Relaxed structures from a DFT study of HI adsorbed on Si-terminated tetragonal WSi2(112) precovered with 14.5 F per nm²

They can include metastable forms and reference structures, such as a clean host or a free molecule. Learned potentials proposed many of the starting structures, and made any amorphous part.

A slab (F18HISi60W24), relaxed in rev-vdW-DF2 with the first 48 atoms held:
104
Lattice="12.8777 0 0 -3.2607 9.6582 0 0 0 25" pbc="T T F"
Si 3.079 3.092 6
Si 9.518 3.092 6
Si -0.154 6.311 6
Si 6.285 6.311 6
Si 3.051 9.531 6
Si 9.49 9.531 6
Si 5.51 2.3 6.67
Si 11.949 2.3 6.67
Si 2.276 5.519 6.67
Si 8.715 5.519 6.67
Si -0.957 8.739 6.67
Si 5.482 8.739 6.67
W 1.479 1.485 7.322
W 7.918 1.485 7.322
W 4.685 4.705 7.322
W 11.124 4.705 7.322
W 1.451 7.924 7.322
W 7.89 7.924 7.322
Si 3.887 0.671 7.973
Si 10.326 0.671 7.973
Si 0.654 3.89 7.973
Si 7.093 3.89 7.973
Si 3.86 7.109 7.973
Si 10.299 7.109 7.973
Si 3.085 3.098 8.643
Si 9.524 3.098 8.643
Si -0.148 6.317 8.643
Si 6.29 6.317 8.643
Si 3.057 9.537 8.643
Si 9.496 9.537 8.643
W 5.493 2.283 9.294
W 11.932 2.283 9.294
W 2.26 5.503 9.294
W 8.699 5.503 9.294
W -0.973 8.722 9.294
W 5.465 8.722 9.294
Si 1.462 1.468 9.946
Si 7.901 1.468 9.946
Si 4.668 4.688 9.946
Si 11.107 4.688 9.946
Si 1.435 7.907 9.946
Si 7.874 7.907 9.946
Si 3.893 0.676 10.616
Si 10.332 0.676 10.616
Si 0.66 3.896 10.616
Si 7.099 3.896 10.616
Si 3.866 7.115 10.616
Si 10.304 7.115 10.616
W 9.498 3.073 11.22
W -0.187 6.287 11.209
W 6.282 6.303 11.242
W 9.477 9.511 11.232
W 3.078 3.096 11.293
W 3.035 9.531 11.251
Si 5.499 2.28 12.028
Si 11.934 2.255 12.005
Si 2.254 5.537 11.963
Si 8.7 5.498 12.013
Si -1.009 8.716 12.041
Si 5.449 8.705 11.999
Si 1.437 1.436 12.504
Si 4.715 4.699 12.514
Si 7.86 7.921 12.517
Si 7.896 1.512 12.665
Si 11.083 4.695 12.715
Si 1.401 7.9 12.745
W 3.858 7.122 13.128
W 3.94 0.713 13.232
W 10.341 0.701 13.193
W 0.701 3.942 13.177
W 7.151 3.944 13.23
W 10.303 7.184 13.274
Si -0.157 6.305 13.723
Si 2.834 2.813 13.827
Si 9.544 3.114 13.772
Si 3.123 9.463 13.808
Si 6.002 6.137 13.88
Si 8.774 8.895 14.467
Si 8.614 0.153 14.975
F -0.363 3.159 15.032
Si 1.986 5.042 15.017
Si 11.55 1.778 15.055
F 3.489 4.127 15.134
F 9.442 6.024 15.135
F 2.836 6.469 15.1
F -0.361 9.383 15.13
F 0.097 0.79 15.308
F 6.024 2.826 15.272
Si 8.197 4.913 15.396
Si -1.321 8.039 15.408
Si 4.998 1.536 15.453
F 8.236 8.407 15.906
F 5.41 8.524 15.948
F 8.308 1.32 16.043
F -0.263 7.068 16.183
F 7.229 5.782 16.348
F 5.764 0.481 16.402
F 3.912 2.051 16.52
F 8.903 3.969 16.482
F 1.451 4.854 16.495
F 11.045 1.873 16.556
F -2.141 8.509 16.693
H 5.381 7.003 17.981
I 4.341 5.842 18.446

A slab (F18HISi60W24), relaxed in rev-vdW-DF2 with the first 48 atoms held:
104
Lattice="12.8777 0 0 -3.2607 9.6582 0 0 0 25" pbc="T T F"
Si 3.079 3.092 6
Si 9.518 3.092 6
Si -0.154 6.311 6
Si 6.285 6.311 6
Si 3.051 9.531 6
Si 9.49 9.531 6
Si 5.51 2.3 6.67
Si 11.949 2.3 6.67
Si 2.276 5.519 6.67
Si 8.715 5.519 6.67
Si -0.957 8.739 6.67
Si 5.482 8.739 6.67
W 1.479 1.485 7.322
W 7.918 1.485 7.322
W 4.685 4.705 7.322
W 11.124 4.705 7.322
W 1.451 7.924 7.322
W 7.89 7.924 7.322
Si 3.887 0.671 7.973
Si 10.326 0.671 7.973
Si 0.654 3.89 7.973
Si 7.093 3.89 7.973
Si 3.86 7.109 7.973
Si 10.299 7.109 7.973
Si 3.085 3.098 8.643
Si 9.524 3.098 8.643
Si -0.148 6.317 8.643
Si 6.29 6.317 8.643
Si 3.057 9.537 8.643
Si 9.496 9.537 8.643
W 5.493 2.283 9.294
W 11.932 2.283 9.294
W 2.26 5.503 9.294
W 8.699 5.503 9.294
W -0.973 8.722 9.294
W 5.465 8.722 9.294
Si 1.462 1.468 9.946
Si 7.901 1.468 9.946
Si 4.668 4.688 9.946
Si 11.107 4.688 9.946
Si 1.435 7.907 9.946
Si 7.874 7.907 9.946
Si 3.893 0.676 10.616
Si 10.332 0.676 10.616
Si 0.66 3.896 10.616
Si 7.099 3.896 10.616
Si 3.866 7.115 10.616
Si 10.304 7.115 10.616
W 9.498 3.073 11.221
W -0.187 6.287 11.21
W 6.282 6.303 11.242
W 9.477 9.511 11.232
W 3.078 3.096 11.293
W 3.035 9.531 11.25
Si 5.5 2.28 12.028
Si 11.934 2.255 12.005
Si 2.254 5.536 11.963
Si 8.7 5.498 12.013
Si -1.009 8.716 12.041
Si 5.449 8.706 11.999
Si 1.437 1.436 12.504
Si 4.715 4.7 12.514
Si 7.86 7.921 12.517
Si 7.896 1.511 12.668
Si 11.083 4.695 12.715
Si 1.402 7.9 12.745
W 3.858 7.123 13.128
W 3.939 0.713 13.231
W 10.341 0.7 13.193
W 0.701 3.942 13.177
W 7.151 3.944 13.231
W 10.303 7.184 13.275
Si -0.157 6.306 13.723
Si 2.835 2.813 13.827
Si 9.544 3.113 13.773
Si 3.123 9.464 13.808
Si 6.003 6.139 13.878
Si 8.774 8.895 14.467
Si 8.619 0.147 14.981
F -0.364 3.161 15.033
Si 1.986 5.044 15.013
Si 11.55 1.779 15.055
F 3.489 4.122 15.126
F 9.444 6.022 15.137
F 2.841 6.468 15.097
F -0.357 9.38 15.129
F 0.098 0.793 15.306
F 6.021 2.827 15.274
Si 8.196 4.915 15.395
Si -1.321 8.039 15.408
Si 4.996 1.536 15.453
F 8.24 8.409 15.907
F 5.41 8.515 15.944
F 8.309 1.317 16.044
F -0.267 7.065 16.187
F 7.234 5.793 16.35
F 5.762 0.482 16.402
F 3.904 2.046 16.516
F 8.893 3.97 16.486
F 1.464 4.864 16.498
F 11.046 1.875 16.557
F -2.138 8.515 16.693
I 4.638 5.694 18.29
H 3.265 5.182 18.998

A slab (F18HISi60W24), relaxed in rev-vdW-DF2 with the first 48 atoms held:
104
Lattice="12.8777 0 0 -3.2607 9.6582 0 0 0 25" pbc="T T F"
Si 3.079 3.092 6
Si 9.518 3.092 6
Si -0.154 6.311 6
Si 6.285 6.311 6
Si 3.051 9.531 6
Si 9.49 9.531 6
Si 5.51 2.3 6.67
Si 11.949 2.3 6.67
Si 2.276 5.519 6.67
Si 8.715 5.519 6.67
Si -0.957 8.739 6.67
Si 5.482 8.739 6.67
W 1.479 1.485 7.322
W 7.918 1.485 7.322
W 4.685 4.705 7.322
W 11.124 4.705 7.322
W 1.451 7.924 7.322
W 7.89 7.924 7.322
Si 3.887 0.671 7.973
Si 10.326 0.671 7.973
Si 0.654 3.89 7.973
Si 7.093 3.89 7.973
Si 3.86 7.109 7.973
Si 10.299 7.109 7.973
Si 3.085 3.098 8.643
Si 9.524 3.098 8.643
Si -0.148 6.317 8.643
Si 6.29 6.317 8.643
Si 3.057 9.537 8.643
Si 9.496 9.537 8.643
W 5.493 2.283 9.294
W 11.932 2.283 9.294
W 2.26 5.503 9.294
W 8.699 5.503 9.294
W -0.973 8.722 9.294
W 5.465 8.722 9.294
Si 1.462 1.468 9.946
Si 7.901 1.468 9.946
Si 4.668 4.688 9.946
Si 11.107 4.688 9.946
Si 1.435 7.907 9.946
Si 7.874 7.907 9.946
Si 3.893 0.676 10.616
Si 10.332 0.676 10.616
Si 0.66 3.896 10.616
Si 7.099 3.896 10.616
Si 3.866 7.115 10.616
Si 10.304 7.115 10.616
W 3.063 3.077 11.198
W 9.505 3.061 11.221
W 6.27 6.295 11.248
W 3.043 9.536 11.232
W 9.481 9.514 11.246
W -0.176 6.32 11.29
Si 11.976 2.23 12.031
Si 5.5 2.294 11.985
Si 2.27 5.511 11.966
Si 8.665 5.483 11.987
Si 5.442 8.7 12
Si -1.027 8.758 12.055
Si 1.517 1.523 12.544
Si 7.835 7.91 12.522
Si 1.468 7.985 12.541
Si 7.89 1.504 12.654
Si 4.619 4.617 12.739
Si 11.01 4.591 12.654
W 3.834 7.124 13.124
W 3.963 0.725 13.199
W 10.338 0.69 13.198
W 7.136 3.923 13.226
W 0.741 3.953 13.228
W 10.276 7.173 13.248
Si 3.092 3.017 13.762
Si 9.501 3.074 13.795
Si -0.412 6.056 13.778
Si 3.102 9.451 13.796
Si 6.032 6.186 13.855
Si 8.755 8.883 14.472
Si 8.603 0.126 14.966
F 2.743 6.465 15.013
F 2.644 0.045 15.078
Si 11.537 1.753 15.069
F -0.327 3.091 15.06
F 9.391 6.044 15.091
Si -1.283 8.186 15.1
F 0.259 7.451 15.208
F 6.068 2.827 15.257
Si 1.96 4.998 15.299
F 0.063 0.709 15.358
Si 5.023 1.544 15.413
Si 8.166 4.922 15.385
F 8.298 8.351 15.923
F 5.398 8.503 15.94
F 8.309 1.305 16.027
F 3.167 4.365 16.153
F 5.798 0.471 16.348
F 8.92 3.985 16.448
F 7.188 5.739 16.366
F 3.962 2.025 16.511
F 0.919 5.299 16.476
F 11.014 1.855 16.566
F -1.76 8.044 16.605
I 0.987 2.094 18.635
H 2.581 2.411 18.671

A slab (F18Si60W24), relaxed in rev-vdW-DF2 with the first 48 atoms held:
102
Lattice="12.8777 0 0 -3.2607 9.6582 0 0 0 25" pbc="T T F"
Si 3.079 3.092 6
Si 9.518 3.092 6
Si -0.154 6.311 6
Si 6.285 6.311 6
Si 3.051 9.531 6
Si 9.49 9.531 6
Si 5.51 2.3 6.67
Si 11.949 2.3 6.67
Si 2.276 5.519 6.67
Si 8.715 5.519 6.67
Si -0.957 8.739 6.67
Si 5.482 8.739 6.67
W 1.479 1.485 7.322
W 7.918 1.485 7.322
W 4.685 4.705 7.322
W 11.124 4.705 7.322
W 1.451 7.924 7.322
W 7.89 7.924 7.322
Si 3.887 0.671 7.973
Si 10.326 0.671 7.973
Si 0.654 3.89 7.973
Si 7.093 3.89 7.973
Si 3.86 7.109 7.973
Si 10.299 7.109 7.973
Si 3.085 3.098 8.643
Si 9.524 3.098 8.643
Si -0.148 6.317 8.643
Si 6.29 6.317 8.643
Si 3.057 9.537 8.643
Si 9.496 9.537 8.643
W 5.493 2.283 9.294
W 11.932 2.283 9.294
W 2.26 5.503 9.294
W 8.699 5.503 9.294
W -0.973 8.722 9.294
W 5.465 8.722 9.294
Si 1.462 1.468 9.946
Si 7.901 1.468 9.946
Si 4.668 4.688 9.946
Si 11.107 4.688 9.946
Si 1.435 7.907 9.946
Si 7.874 7.907 9.946
Si 3.893 0.676 10.616
Si 10.332 0.676 10.616
Si 0.66 3.896 10.616
Si 7.099 3.896 10.616
Si 3.866 7.115 10.616
Si 10.304 7.115 10.616
W 9.499 3.073 11.221
W -0.186 6.286 11.21
W 6.281 6.303 11.239
W 3.034 9.53 11.248
W 9.477 9.512 11.232
W 3.077 3.097 11.293
Si 5.499 2.28 12.027
Si 11.934 2.256 12.006
Si 2.256 5.537 11.964
Si 8.701 5.497 12.012
Si -1.01 8.715 12.042
Si 5.449 8.707 11.997
Si 1.436 1.436 12.503
Si 4.716 4.7 12.516
Si 7.86 7.922 12.517
Si 7.896 1.511 12.668
Si 11.082 4.695 12.719
Si 1.402 7.899 12.746
W 3.861 7.124 13.128
W 3.939 0.712 13.23
W 10.34 0.701 13.194
W 0.704 3.944 13.181
W 7.151 3.942 13.228
W 10.301 7.184 13.276
Si -0.159 6.306 13.726
Si 2.834 2.809 13.826
Si 9.541 3.114 13.774
Si 3.122 9.464 13.804
Si 6.012 6.143 13.873
Si 8.771 8.895 14.47
Si 8.618 0.145 14.98
F -0.361 3.159 15.034
Si 1.997 5.045 15.018
Si 11.549 1.779 15.056
F 3.5 4.138 15.138
F 9.408 6.033 15.144
F 2.85 6.473 15.104
F -0.364 9.38 15.128
F 0.095 0.789 15.31
F 6.023 2.82 15.273
Si 8.179 4.908 15.405
Si -1.324 8.037 15.41
Si 4.996 1.531 15.45
F 8.231 8.405 15.906
F 5.397 8.508 15.937
F 8.308 1.311 16.047
F -0.265 7.066 16.183
F 5.758 0.473 16.399
F 7.183 5.737 16.362
F 3.91 2.049 16.516
F 8.904 3.965 16.479
F 1.487 4.875 16.508
F 11.045 1.875 16.558
F -2.143 8.509 16.694
